Simulation summary

r2SCAN meta-GGA predicts that WO3 [Cmcm, No. 63] (+1.5% shear deformation between [001] and [100]) has a lowest ω_opt(Γ) (< 0 if imaginary) of 71.61 cm-1. MACE-MPA-0+D3(BJ) (machine-learned potential) predicts that Zn2SeTe [P-4m2] has a lowest ω_opt(Γ) (< 0 if imaginary) of 48.57 cm-1. PET-OMat-S (machine-learned potential) gives α-CoSO4 (at p = 3 GPa) a lowest ω_opt(Γ) (< 0 if imaginary) of 137.4 cm-1. SevenNet-0 (machine-learned potential) predicts that HfTiSi4 [Amm2] has a lowest ω_opt(Γ) (< 0 if imaginary) of 86.64 cm-1. PET-OMat-S (machine-learned potential) gives ordered Al0.5Ga0.5P0.625As0.375 [Cm, No. 8] a lowest ω_opt(Γ) (< 0 if imaginary) of 62.66 cm-1. DFT (PBE) gives Pd4C [Pm-3m, No. 221] a lowest ω_opt(Γ) (< 0 if imaginary) of -162.5 cm-1. DFT (PBE) predicts that AlN [P63/mmc] has a lowest ω_opt(Γ) (< 0 if imaginary) of 183.1 cm-1. SevenNet-0 (machine-learned potential) predicts that ordered TiTa0.5Nb0.5N2 [Pmm2, No. 25] has a lowest ω_opt(Γ) (< 0 if imaginary) of 50.54 cm-1. DFT (PBE) predicts that MoNiSi [F-43m, No. 216] (using the TaNiSi cell parameters) has a lowest ω_opt(Γ) (< 0 if imaginary) of 218.4 cm-1. MACE-MPA-0 (machine-learned potential) predicts that CaRu2ZrO6 [R32, No. 155] has a lowest ω_opt(Γ) (< 0 if imaginary) of -208.9 cm-1. MACE-MPA-0 (machine-learned potential) predicts that SmNiFeIn2 [I-4m2, No. 119] (remark: doubtful: it relaxed to a cell whose proportions differ from the given one's by over 8%) has a lowest ω_opt(Γ) (< 0 if imaginary) of -53.96 cm-1. PET-OMat-S (machine-learned potential) gives HfZrN [Pm, No. 6] a lowest ω_opt(Γ) (< 0 if imaginary) of 69.87 cm-1.